{"compound": "(10-10)-oriented NiAuSn6 surface", "space_group": "R-3", "system": "9.2 Å slab", "method": "DFT-HSE06", "remark": "doubtful: it includes the strain energy of another functional's geometry", "surface energy per unit area [J/m²]": 0.44}
{"compound": "RhPoBr", "space_group": "C2/m", "system": "nanosheet, 3 layers thick", "method": "HSE12", "conduction band minimum below the vacuum level [eV]": 3.83}
{"compound": "Mg8Cu5AuGe2", "space_group": "C2/m", "method": "DFT-r2SCAN", "ρ_calc [g/cc]": 5.468, "average nearest-neighbor distance ⟨d_NN⟩ [Å]": 2.701, "cell length a [Å]": 15.06, "cell length b [Å]": 4.486, "lattice constant c [Å]": 7.794, "conventional-cell β [degrees]": 99.78}
{"compound": "Pb7Se6Te", "space_group": "R-3m", "system": "neutral Pb vacancy defect (Vac_Pb) (site 1 of 4), supercell size: 42 atoms, reference: pure elements", "method": "DFT-PBEsol", "E_f [eV]": 2.08}
{"compound": "IrCo5", "space_group": "P-62m", "system": "(10-10) surface, 3.8 Å film", "method": "DFT-PBEsol", "surface energy per unit area [J/m²]": 2.87}
{"compound": "LiCdInSe3", "space_group": "Cm", "method": "r²SCAN+SOC", "remark": "doubtful: it includes the strain energy of another functional's geometry", "formation energy per atom [eV per atom]": -0.94}
{"compound": "FeIr2", "space_group": "C2/m", "method": "DFT-r2SCAN", "remark": "not the ground state", "net magnetization [μB per atom]": 1.11}
{"compound": "LTO lanthanum cuprate", "system": "La-site Ba (Ba_La), 1 out of 8", "method": "DFT-r2SCAN", "remark": "doubtful: a missing or small moment may come from starting with too little spin, or none", "density of electronic states g(E) within roughly 0.4 eV on either side of the Fermi level [states/eV per atom]": 0.158}
{"compound": "2H-silver", "system": "Sn on a lattice site (Sn_Ag), 1 out of 36", "method": "DFT-HSE06", "remark": "doubtful: it includes the strain energy of another functional's geometry", "energy of substitution [eV]": -0.42}
{"compound": "Ag5Al2", "space_group": "R-3m", "method": "DFT-PBEsol", "remark": "without LO-TO splitting", "highest-frequency Γ mode without LO–TO splitting [cm^-1]": 278}
{"compound": "Ir4PtAl5", "space_group": "P4/mmm", "system": "Al-site Si (Si_Al) (next to 8 Ir), 1 out of 20", "method": "r²SCAN+SOC", "remark": "doubtful: it includes the strain energy of another functional's geometry", "energy of substitution [eV]": 1.26}
{"compound": "(101)-oriented RuNi2Al3 surface", "space_group": "P4/mmm", "system": "5.6 Å slab", "method": "DFT-PBEsol", "work function φ [eV]": 4.49}
{"compound": "Sb4As2SeS2", "space_group": "C2/m", "method": "DFT-PBEsol", "ρ_calc [g/cc]": 5.610, "average nearest-neighbor distance ⟨d_NN⟩ [Å]": 2.707, "cell length a [Å]": 13.28, "cell length b [Å]": 3.936, "lattice constant c [Å]": 10.10, "conventional-cell β [degrees]": 119.1}
{"compound": "(110)-oriented Ag3TeSe4 surface", "space_group": "Pmn21", "system": "11.0 Å slab", "method": "DFT-HSE06", "ionisation energy [eV]": 5.79}
{"compound": "PtCu6Zn", "space_group": "P4/mmm", "system": "neutral Zn vacancy defect (Vac_Zn), supercell size: 32 atoms", "method": "HSEsol", "density of electronic states g(E) within roughly 0.4 eV on either side of the Fermi level [states/eV per atom]": 0.214}
{"compound": "(101)-oriented Cs2RuO2Cl4 surface", "space_group": "I4/mmm", "system": "11.6 Å slab", "method": "SevenNet-0 (machine-learned potential)", "surface energy per unit area [J/m²]": 0.05}